Calculated properties

| crystal | symmetry | system | method | lattice constant a [Å] | lattice parameter c [Å] | theoretical density [g/cm^3] | mean nearest-neighbor separation [Å] | shortest Se–X distance (X in the first shell) [Å] | distance from Se to its farthest first-shell neighbor [Å] |
|---|---|---|---|---|---|---|---|---|---|
| PtSeTe | #156 | at 2 GPa | PBE+D3(BJ) | 3.907 | 4.819 | 10.47 | 2.599 | 2.576 | 2.576 |